| Formula | Functional | Remark | Result |
|---|---|---|---|
| amorphous Ti61Zr39 oxide | r2SCAN with HSE06's shift | a learned potential made the glass | calculated band gap energy by the Tauc method 4.17 eV; refractive index n at λ = 633 nm 2.336 |
| amorphous As10Ge30Te60 | r2SCAN with HSE06's shift | a learned potential made the glass | refractive index n at λ = 1550 nm 4.388 |
| amorphous Ga39Sn39Zn22 oxide | r²SCAN | a learned potential made the glass | low-frequency dielectric constant 13.8 |
| amorphous Hf57La32Si11 oxide | r²SCAN | a learned potential made the glass | low-frequency dielectric constant 17.7 |
| amorphous SiO0.26N1.16 | r²SCAN | a learned potential made the glass | low-frequency dielectric constant 7.82 |
| amorphous Si64B24Al7Zn5 oxide | r²SCAN | a learned potential made the glass | low-frequency dielectric constant 4.12 |
| amorphous Zr0.39La0.24Al0.22Hf0.15O1.06N0.48 | r2SCAN+rVV10 | a learned potential made the glass | volumetric mass density 5.888 g/cm3; E 111 GPa; mean cationic coordination number ⟨CN⟩ 5.60; average distance between bonded atoms 2.189 Å; formation energy per atom -2.92 eV per atom |
| amorphous SiO2-SrO (molar ratio 60:40) | r²SCAN | a learned potential made the glass | low-frequency dielectric constant 8.71 |
| amorphous Si0.52N0.31H0.17 (2.499 g/cm3) | r²SCAN | a learned potential made the glass | low-frequency dielectric constant 10.2 |
| amorphous B2O3-Li2O (molar ratio 70:30) | r²SCAN | a learned potential made the glass | low-frequency dielectric constant 5.56 |
| amorphous B13C17Si70 (2.314 g/cm3) | r2SCAN+rVV10 | a learned potential made the glass | E 135 GPa; average distance between bonded atoms 2.151 Å; formation energy per atom 0.316 eV per atom; pressure P -4.2 GPa |
| amorphous Si0.5Zr0.5O1.33N0.44 | r²SCAN | a learned potential made the glass | low-frequency dielectric constant 13.2 |
| amorphous In2O3-MgO-SiO2 (molar ratio 38.9:33.3:27.8) | r2SCAN with HSE06's shift | a learned potential made the glass | refractive index n at λ = 633 nm 1.909 |
| amorphous N37Si30H27O6 (2.627 g/cm3) | r2SCAN+rVV10 | a learned potential made the glass | E 156 GPa; average distance between bonded atoms 1.742 Å; formation energy per atom -0.926 eV per atom; pressure P 4.0 GPa |
| amorphous Se42.6Ge31Te13.4Ga13 | HSE06 | a learned potential made the glass | calculated gap without tail states 1.85 eV |
| amorphous In77Hf16Ga7 oxide | r2SCAN with HSE06's shift | a learned potential made the glass | refractive index n at λ = 633 nm 2.082 |
| amorphous Hf0.62Zr0.25Si0.13O1.61N0.26 | r2SCAN+rVV10 | a learned potential made the glass | volumetric mass density 7.752 g/cm3; E 146 GPa; mean cationic coordination number ⟨CN⟩ 5.97; average distance between bonded atoms 2.085 Å; formation energy per atom -3.29 eV per atom |
| amorphous Al58Zr31La11 oxide | r2SCAN with HSE06's shift | a learned potential made the glass | calculated band gap energy by the Tauc method 5.46 eV; refractive index n at λ = 633 nm 1.912 |
| amorphous SnO2-Ga2O3 (molar ratio 86.4:13.6) | r2SCAN+rVV10 | a learned potential made the glass | volumetric mass density 6.347 g/cm3; E 134 GPa; mean cationic coordination number ⟨CN⟩ 5.65; average distance between bonded atoms 2.035 Å; formation energy per atom -1.79 eV per atom |
| amorphous Si0.88Ba0.12O1.02N0.57 | r2SCAN with HSE06's shift | a learned potential made the glass | calculated band gap energy by the Tauc method 5.21 eV; refractive index n at λ = 633 nm 1.683 |
| amorphous Al2O3-Nb2O5-HfO2 (molar ratio 28.7:26.4:45) | r²SCAN | a learned potential made the glass | low-frequency dielectric constant 13.5 |
| amorphous Al53B47 oxide | r2SCAN+rVV10 | a learned potential made the glass | volumetric mass density 2.643 g/cm3; E 98.2 GPa; mean cationic coordination number ⟨CN⟩ 3.92; average distance between bonded atoms 1.661 Å; formation energy per atom -2.88 eV per atom |
| amorphous Si63P21Zn9Y7 oxide | r²SCAN | a learned potential made the glass | low-frequency dielectric constant 4.84 |
| amorphous Ge42Se31Te27 | r2SCAN+rVV10 | a learned potential made the glass | volumetric mass density 5.006 g/cm3; E 23.8 GPa; average atomic coordination 2.85; average distance between bonded atoms 2.554 Å; formation energy per atom -0.0621 eV per atom |